{"formula": "CuNi", "sg": "P6̄m2, no. 187", "xc": "LDA", "remark": "doubtful: it includes the strain energy of another functional's geometry", "enthalpy of formation [eV per atom]": 0.04}
{"formula": "VInC₂", "sg": "R3m, no. 160", "xc": "revPBE", "remark": "doubtful: it includes the strain energy of another functional's geometry", "enthalpy of formation [eV per atom]": 0.64}
{"formula": "RhLaSi₃", "sg": "I4mm, no. 107", "xc": "PBEsol", "enthalpy of formation [eV per atom]": -0.90}
{"formula": "zircon-type BNbO₄", "xc": "WC", "enthalpy of formation [eV per atom]": -2.75}
{"formula": "Sn₅CGe₄", "sg": "Imm2, no. 44", "xc": "PBEsol", "enthalpy of formation [eV per atom]": 0.27}
{"formula": "delta′-niobium nitride", "xc": "PBE", "enthalpy of formation [eV per atom]": -1.11, "measured": "NbN (phase not stated): formation enthalpy -56.2 kcal/mol (298 K)"}
{"formula": "paraguanajuatite (bismuth selenide)", "case": "two-dimensional crystal, 1L nanosheet", "xc": "PBE", "remark": "doubtful: it includes the strain energy of another functional's geometry", "enthalpy of formation [eV per atom]": -0.38}
{"formula": "Ca₂Mg₄AsBi₃", "sg": "P3m1, no. 156", "xc": "MS2", "remark": "doubtful: it includes the strain energy of another functional's geometry", "enthalpy of formation [eV per atom]": -0.64}
{"formula": "MnBiSbTe4", "sg": "R3m", "xc": "SCAN", "remark": "doubtful: it includes the strain energy of another functional's geometry", "enthalpy of formation [eV per atom]": -0.21}
{"formula": "MnP-type nickel monosilicide", "sg": "Pnma, no. 62", "xc": "LDA", "enthalpy of formation [eV per atom]": -0.55, "measured": "formation enthalpy -85.772 kJ/mol"}
{"formula": "In₃YO₆", "sg": "Pc, no. 7", "xc": "MACE-MPA-0 (machine-learned potential)", "enthalpy of formation [eV per atom]": -2.18}
{"formula": "cadmium indium sulfide", "sg": "Ama2, no. 40", "xc": "r2SCAN", "enthalpy of formation [eV per atom]": -0.75}
{"formula": "Ga₂InSb₃", "sg": "I4̄m2, no. 119", "xc": "PET-MAD-S 1.6 (machine-learned potential)", "enthalpy of formation [eV per atom]": -0.22}
{"formula": "ordered Sc₀.₂₅Al₀.₅In₀.₂₅N", "sg": "Pmmm, no. 47", "xc": "LDA", "enthalpy of formation [eV per atom]": -1.13}
{"formula": "InAlSc₄N₆", "sg": "Pm, no. 6", "xc": "WC", "remark": "doubtful: it includes the strain energy of another functional's geometry", "enthalpy of formation [eV per atom]": -1.50}
{"formula": "Pb₂Sb₃AsO₁₂", "sg": "P312, no. 149", "xc": "r2SCAN", "remark": "doubtful: it includes the strain energy of another functional's geometry", "enthalpy of formation [eV per atom]": -1.56}